monoclinic BaLiPuS3 (P21/m)
functional: r2SCAN+rVV10
formation energy per atom: -2.09 eV/atom

tetragonal Al3MnRh2 (P4/mmm)
functional: r2SCAN
formation energy per atom: -0.86 eV/atom

KBiCu2F8 (I422)
functional: r2SCAN
formation energy per atom: -2.31 eV/atom

monoclinic HfInKTe3 (P21/m)
functional: r2SCAN+rVV10
formation energy per atom: -0.88 eV/atom

BaTi3Bi4 (Fmmm)
functional: r2SCAN+rVV10
formation energy per atom: -0.55 eV/atom

YMgTiS4 (Imma)
functional: r2SCAN
formation energy per atom: -1.86 eV/atom

rhombohedral P3STe3Y8 (R-3m)
functional: r2SCAN+rVV10
formation energy per atom: -1.72 eV/atom

cubic distrontium germanide (Fm-3m)
functional: r2SCAN
formation energy per atom: -0.64 eV/atom

Pd7In (I4/mmm)
functional: r2SCAN
formation energy per atom: -0.25 eV/atom

hexagonal BaLa3Se4 (P63/mmc)
functional: r2SCAN+rVV10
formation energy per atom: -2.28 eV/atom

hexagonal As2NiTi6 (P-62m)
functional: r2SCAN
formation energy per atom: -0.74 eV/atom

cubic BaF12Mn3Rb4 (Im-3m)
functional: r2SCAN+U
formation energy per atom: -3.13 eV/atom

orthorhombic Cr2Si6V (C222)
functional: r2SCAN
formation energy per atom: -0.31 eV/atom

A15 SnZr3
functional: r2SCAN
formation energy per atom: -0.40 eV/atom

hexagonal KNbSe2 (P63/mmc)
functional: r2SCAN
formation energy per atom: -1.18 eV/atom

La4MgFe (F-43m)
functional: r2SCAN
formation energy per atom: 0.05 eV/atom

tetragonal CsK2O4Re (I-4)
functional: r2SCAN
formation energy per atom: -1.81 eV/atom

monoclinic iron difluoride (C2/m)
functional: r2SCAN+U
formation energy per atom: -2.50 eV/atom
measured: FeF2 (P42/mnm): formation enthalpy = -711.3 kJ/mol (298 K)

KBeCrTe3 (Cmcm)
functional: r2SCAN+rVV10
formation energy per atom: -0.66 eV/atom

Y2NiCuC (P4/mmm)
functional: r2SCAN
formation energy per atom: -0.33 eV/atom

trigonal F6IrPd (P-31c)
functional: r2SCAN
formation energy per atom: -1.58 eV/atom

tetragonal Al3Cu2Pd (P4/mmm)
functional: r2SCAN
formation energy per atom: -0.44 eV/atom

Ba2Cu5F14 (C2/c)
functional: r2SCAN+U
formation energy per atom: -2.57 eV/atom

orthorhombic CuMg6Pd5 (Immm)
functional: r2SCAN
formation energy per atom: -0.61 eV/atom

monoclinic CCaFe2ScSi2 (Cm)
functional: r2SCAN
formation energy per atom: -0.43 eV/atom

monoclinic BaCoLaO4 (Cm)
functional: r2SCAN+U
formation energy per atom: -2.64 eV/atom

orthorhombic Ba4CuZn3 (Pmm2)
functional: r2SCAN
formation energy per atom: -0.12 eV/atom

monoclinic BaCu2Mg2 (C2/m)
functional: r2SCAN
formation energy per atom: -0.05 eV/atom

tetragonal Ga6HfY (P4/mmm)
functional: r2SCAN
formation energy per atom: -0.46 eV/atom

cubic Cl6ErLiRb2 (Fm-3m)
functional: r2SCAN+rVV10
formation energy per atom: -2.49 eV/atom

monoclinic BaS3Sn (C2/c)
functional: r2SCAN+rVV10
formation energy per atom: -1.31 eV/atom

orthorhombic As2GeTe4 (Pnma)
functional: r2SCAN+rVV10
formation energy per atom: 0.00 eV/atom